Si dangling bond (backed by one Ge, one O and one Si) near the interface of HfO2/SiO2 on Si0.5Ge0.5(001) strained to Si, 0.7 Å into the Si0.5Ge0.5 from interface 1, the upper (001) face of Si0.5Ge0.5 against SiO2, total charge +1, reaction: Si-H + H in a bond of the channel → bare Si + H2; r2SCAN (remark: one path at one site in one model; the same calculation in HSE06 missed its lab check); relative IS energy (reference: neutral dangling bond alone + H2 gas + hole at E_v of Si0.5Ge0.5) 0.24 eV; saddle-point energy referenced to the lone neutral dangling bond, a free H2 molecule and a hole at the Si0.5Ge0.5 VBM 1.03 eV; final-state energy relative to the isolated neutral dangling bond, gas-phase H2 and a hole at the Si0.5Ge0.5 VBM 0.30 eV